First-principles data

orthorhombic Hf2Sn (space group Cmmm) (-1% biaxial strain in the (100) plane) was studied in HSE06, where its lowest optical phonon at the zone centre (negative if imaginary) equals 88.33 cm⁻¹.

Within r2SCAN, tetragonal BeInAlSe4 (space group I-4) is found to have a lowest optical phonon at the zone centre (negative if imaginary) of 80.23 cm⁻¹, a mean electronic relative permittivity of 6.063, a long-wavelength refractive index (mean over directions) of 2.462 and a birefringence (extraordinary less ordinary index) of -0.033.

Within HSE06, tetragonal Ta3Cu2 (space group I4/mmm) is found to have a lowest optical phonon at the zone centre (negative if imaginary) of 97.28 cm⁻¹.

tetragonal TiAuZn2 (space group P4/mmm) was studied in SevenNet-0 (machine-learned potential), where its lowest optical phonon at the zone centre (negative if imaginary) equals 76.98 cm⁻¹.

Heusler ScCu2In (space group Fm-3m) (-2% biaxial strain in the (001) plane) was studied in PBEsol, where its lowest optical phonon at the zone centre (negative if imaginary) equals 121.0 cm⁻¹.

Na2ThAs2 (space group P-3m1) was studied in vdW-DF-cx, where its lowest optical phonon at the zone centre (negative if imaginary) equals 107.8 cm⁻¹.

rhombohedral Ba3GeS4O (space group R3m) was studied in r2SCAN, where its lowest optical phonon at the zone centre (negative if imaginary) equals 35.14 cm⁻¹.

hexagonal Ta3AlC2 (space group P6_3/mmc) was studied in PET-OMAD-S (machine-learned potential), where its lowest optical phonon at the zone centre (negative if imaginary) equals 47.47 cm⁻¹.